Crystal & Space group & Functional & Result \\
\hline
monoclinic Y6CTe3S2 & C2/m & r2SCAN & mean imaginary dielectric constant ε₂ due to interband transitions at wavelengths of 800 to 2500 nm 11 \\
orthorhombic ZrZnIn & Amm2 & r2SCAN & optical absorption per unit volume of a small spherical particle in water between 400 and 700 nm 14 μm²/μm³; optical absorption per unit volume of a small spherical particle in water between 700 and 1350 nm 6.4 μm²/μm³ \\
rhombohedral Mo6Co7 & R-3m & r2SCAN & ωp 2.70 eV; r.m.s. Fermi speed 2.06 ×10⁵ m/s; product of electrical resistivity ρ and carrier mean free path λ 16.0 ×10⁻¹⁶ Ω m²; plasma frequency along the direction where it is lowest 2.47 eV; maximum plasma frequency 2.81 eV; best-axis ρλ 14.8 ×10⁻¹⁶ Ω m² \\
SrCu11 & I41/amd & r2SCAN & Sr 4d partial density of states at the Fermi level per eV per Sr atom 0.42; Cu 3d partial density of states at the Fermi level per eV per Cu atom 0.092 \\
Ta2NbMo & P4/mmm & r2SCAN & mean Bader effective charge QB of Ta 0.24 e; mean Bader effective charge QB of Nb 0.11 e; mean Bader effective charge QB of Mo -0.59 e \\
orthorhombic PtIn3 & Cmcm & r2SCAN & cell volume per atom 21.6 Å3/atom \\
orthorhombic ordered Sr0.5Ca0.5Ge & Pmc21 & r2SCAN & ωp 2.20 eV; r.m.s. Fermi speed 3.93 ×10⁵ m/s; product of electrical resistivity ρ and carrier mean free path λ 45.3 ×10⁻¹⁶ Ω m²; plasma frequency along the direction where it is lowest 1.71 eV; maximum plasma frequency 2.47 eV; best-axis ρλ 34.9 ×10⁻¹⁶ Ω m² \\
tetragonal Y3Pt2Zn & P4/mmm & r2SCAN & computed fundamental gap including spin–orbit effects 0.00 eV \\